When tetragonal Rb2SnBr2Cl2 (space group I4/mmm) is calculated with r²SCAN+rVV10, the electron mass (in the ab plane) is 0.23 m_e and the electron mass (along c) is 5.0 m_e.
When Pt3In2Sb (space group Cmcm) is calculated with r²SCAN, the quadrupole coupling size (Sb) is 42.5 MHz and the highest NQR line (Sb) is 12.7 MHz.